When a Si-on-Ga substitution neighboring a Mn-on-Ga substitution in wurtzite GaN (space group P6<sub>3</sub>mc, #186) (charge +1, spin 2, about Cs symmetry, nucleus: Ga with 4 N at 1.93 to 2.01 Å, 3.13 Å from the atom with the most spin, mean of 2 alike) is calculated with DFT-HSE06 (remark: the isotropic part lacks core polarization), the ⁶⁹Ga A-tensor eigenvalue of least magnitude is 10.6 MHz, the gallium-69 hyperfine parameter along the principal axis of second-strongest coupling is 10.9 MHz and the principal value of A(⁶⁹Ga) with the greatest magnitude is 13.0 MHz.